La$_{2}$CdO$_{2}$Se$_{2}$ (P4$_{2}$/nmc, no. 137) by r²SCAN+rVV10 -> bulk modulus 72 GPa
Ba3AuIn (Fmmm) by r²SCAN -> bulk modulus 25 GPa
V$_{3}$Zn$_{3}$N (Fd$\bar{3}$m, no. 227) by r²SCAN -> bulk modulus 185 GPa
MnPt$_{2}$Se$_{6}$ (C2/m, no. 12) by r²SCAN+rVV10 -> bulk modulus 43 GPa
Rb$_{2}$SnAs$_{2}$ (Ibam, no. 72) by r²SCAN+rVV10 -> bulk modulus 21 GPa
Pr$_{2}$Pt$_{3}$ (Cmce, no. 64) by r²SCAN -> bulk modulus 125 GPa
Ti15SiO32 (P1) by r²SCAN -> bulk modulus 181 GPa
ScSn3 (Pm-3m) by r²SCAN+rVV10 -> bulk modulus 68 GPa
YSc$_{4}$O (Cmcm, no. 63) by r²SCAN -> bulk modulus 67 GPa
Nd$_{2}$CoRuSi$_{2}$ (P$\bar{4}$m2, no. 115) by r²SCAN -> bulk modulus 81 GPa
C8F8 (I41/a) by r²SCAN+rVV10 -> bulk modulus 13 GPa
Ta4GaSi (P4/nbm) by r²SCAN -> bulk modulus 216 GPa
Pt$_{3}$Sn$_{2}$OsTe$_{6}$ (P$\bar{3}$m1, no. 164) by r²SCAN+rVV10 -> bulk modulus 59 GPa
Ba$_{3}$AgSn$_{3}$ (Imm2, no. 44) by r²SCAN+rVV10 -> bulk modulus 34 GPa
MgIrSn (F$\bar{4}$3m, no. 216) by r²SCAN -> bulk modulus 115 GPa
Bi$_{2}$Nb$_{3}$S$_{6}$ (P6$_{3}$/mcm, no. 193) by r²SCAN -> bulk modulus 73 GPa
In$_{2}$SiTe$_{6}$ (C2/c, no. 15) by r²SCAN+rVV10 -> bulk modulus 16 GPa
BaTi2O5 (C2) by r²SCAN -> bulk modulus 132 GPa
Pd(IO3)2 (Pbca) by r²SCAN+rVV10 -> bulk modulus 37 GPa
Sc$_{4}$CoAs (Pnma, no. 62) by r²SCAN -> bulk modulus 85 GPa
ZnMn$_{2}$Te$_{4}$ (Fd$\bar{3}$m, no. 227) by r²SCAN -> bulk modulus 51 GPa
Rh$_{3}$Zn$_{5}$ (Cmmm, no. 65) by r²SCAN -> bulk modulus 168 GPa
Cu3VTe2Se2 (Cmm2) by r²SCAN -> bulk modulus 37 GPa
HfTaTc2 (Fm-3m) by r²SCAN -> bulk modulus 233 GPa
Sc$_{6}$AsS$_{3}$ (P2$_{1}$/m, no. 11) by r²SCAN -> bulk modulus 88 GPa
Ba$_{2}$Sr$_{6}$Ni (Fm$\bar{3}$m, no. 225) by GGA-PBEsol -> bulk modulus 13 GPa
K3MoCl6 (P21/c) by r²SCAN+U+rVV10 -> bulk modulus 22 GPa
UHfZr2C4 (R3m) by r²SCAN -> bulk modulus 212 GPa
Y$_{3}$Te$_{2}$ (Pnma, no. 62) by r²SCAN+rVV10 -> bulk modulus 68 GPa
Mg$_{3}$In$_{2}$S$_{6}$ (P$\bar{3}$m1, no. 164) by r²SCAN -> bulk modulus 31 GPa
NdCo2Ga3 (Cmcm, no. 63) by r²SCAN -> bulk modulus 110 GPa
NdCu2Sn2 (C2/m, no. 12) by r²SCAN+rVV10 -> bulk modulus 92 GPa